CuZrF6 (copper(II) hexafluorozirconate) (R-3, No. 148) / DFT (r2SCAN) (remark: doubtful: the average over energy may be far from the value at the Fermi level itself, and can even change the other way) / near-Fermi-level density of states (DOS, window half-width ≈ 0.4 eV) 0.334 states/eV per atom
NaLiAgF6 (P-31c, No. 163) / mBEEF (remark: doubtful: the average over energy may be far from the value at the Fermi level itself, and can even change the other way) / near-Fermi-level density of states (DOS, window half-width ≈ 0.4 eV) 0.613 states/eV per atom